Simulation summary

- MgCdZn2O4 (I-4), neutral vacancy on the Zn sublattice (site 1 of 2), simulation box of 32 atoms: PBE0 calculated largest gap near EF 2.430 eV, calculated HOMO-LUMO gap 2.430 eV, total spin magnetic moment of the cell 2 Bohr magnetons, max. atomic spin moment ms 0.433 Bohr magnetons
- InGa3Al3P7 (R3m), neutral vacancy on the P sublattice (site 3 of 7), simulation box of 42 atoms: HSE06 (remark: doubtful: the run may have ended in a false, metastable or unconverged electronic or spin state) calculated largest gap near EF 0.418 eV, calculated HOMO-LUMO gap 0.000 eV, total spin magnetic moment of the cell 0.500 Bohr magnetons, max. atomic spin moment ms 0.048 Bohr magnetons
- Ga8Te3Se3S2 (Cm), Sn atom occupying a Ga lattice site (site 4 of 8), 1-in-16 replacement: r2SCAN+SOC calculated largest gap near EF 0.205 eV, calculated HOMO-LUMO gap 0.000 eV
- HgGa4As4S (Cm), neutral Ga vacancy (site 3 of 4), 30-atom cell: HSE06 calculated largest gap near EF 0.406 eV, calculated HOMO-LUMO gap 0.000 eV
- Pb2GeBr6 (P-31m), Sn atom occupying a Pb lattice site, 1-in-6 replacement: MS-B86bl calculated largest gap near EF 2.434 eV, calculated HOMO-LUMO gap 2.434 eV
- In2SeS (P6_3mc), Ga atom occupying an In lattice site (site 1 of 4), 1-in-24 replacement: r2SCAN+D3(BJ) calculated largest gap near EF 1.062 eV, calculated HOMO-LUMO gap 1.062 eV
- HgZn5S3Se3 (Pm): PBEsol calculated largest gap near EF 0.963 eV, calculated HOMO-LUMO gap 0.963 eV
- Zr2TiGeO8 (Cmmm), N atom occupying an O lattice site (next to 1 Ge and 2 Zr), 1-in-32 replacement: PBEsol (remark: doubtful) calculated largest gap near EF 0.725 eV
- In4Ga4P3As5 (Pm), Si atom occupying an As lattice site (site 3 of 5), 1-in-10 replacement: HSE06 calculated largest gap near EF 0.736 eV, calculated HOMO-LUMO gap 0.000 eV
- Ga8Se5S3 (P3m1), Ge atom occupying a Ga lattice site (site 2 of 8), 1-in-24 replacement: LDA calculated largest gap near EF 0.350 eV, calculated HOMO-LUMO gap 0.000 eV
- Cd5ZnS6 (Pm), Li atom occupying a Cd lattice site (site 1 of 5), 1-in-20 replacement: LDA calculated largest gap near EF 1.232 eV, calculated HOMO-LUMO gap 0.000 eV
- K2FeC4O4 (Fddd), Co substituting for Fe, 1 in 4: HISS calculated largest gap near EF 2.623 eV, calculated HOMO-LUMO gap 1.101 eV, total spin magnetic moment of the cell 1 Bohr magnetons, max. atomic spin moment ms 0.376 Bohr magnetons